Calculated properties

## BiGaO3 (space group P4mm), valence-band holes
r2SCAN+SOC results
maximum power factor per unit relaxation time (PF/τ) at 300 K: 12 ×10¹⁰ W/(m K² s)
maximum power factor per unit relaxation time (PF/τ) at 600 K: 35 ×10¹⁰ W/(m K² s)
maximum power factor per unit relaxation time (PF/τ) at 900 K: 59 ×10¹⁰ W/(m K² s)

## layered perovskite dirubidium manganese tetrafluoride
r2SCAN+U results
phonon contribution to the Helmholtz free energy (T = 50 K): 33 meV/atom
phonon contribution to the Helmholtz free energy (T = 100 K): 28 meV/atom
phonon contribution to the Helmholtz free energy (T = 200 K): 9 meV/atom
phonon contribution to the Helmholtz free energy (T = 298 K): -22 meV/atom
phonon contribution to the Helmholtz free energy (T = 600 K): -157 meV/atom
phonon contribution to the Helmholtz free energy (T = 1000 K): -396 meV/atom

## stannite Cu2CdSnS4 (space group I-42m)
DFT-r2SCAN results
thermal pressure slope ∂Pth/∂T along a at 300 K: 2.1 MPa/K
b-axis thermal pressure coefficient at 300 K: 2.1 MPa/K
thermal pressure coefficient along the c axis at 300 K: 1.9 MPa/K

## Ge4Te3S (space group P2/c)
r2SCAN+SOC results
remark: The undoped crystal's own electrons and holes change the coefficient by 10 μV/K or more up to 10¹⁸ per cm³ at 600 K and up to 10¹⁹ at 900 K, and the second set's often at heavier doping and lower temperature too. Those values hang on the gap, and on giving electrons and holes the same relaxation time. r2SCAN usually makes a gap too narrow. HSE06 gives these bands a gap of 0.65 eV
S (undoped, 300 K): 173 μV K⁻¹
S (undoped, 600 K): 108 μV K⁻¹
S (undoped, 900 K): 83 μV K⁻¹